First-principles data

* TiAuZnGa (space group Pmmm): optB86b-vdW heat of formation -0.4 eV atom⁻¹